First-principles data

Crystal, Case, Functional, Bader charge of the reacting F atom at the transition state [e], Bader charge of the reacting Si atom at the transition state [e], Bader charge of the reacting C atom at the transition state [e]
fluorinated In₂O₃(111) surface of the bixbyite phase at a F coverage of 3.4 nm⁻², "ligand transfer F* + Si(CH3)4 → CH3* + SiF(CH3)3, which hands CH3 to a top In atom (originally bonded to 3 O and 3 F), surface unit cell of 1.78 nm²", r2SCAN+rVV10, -0.83, 2.88, -0.41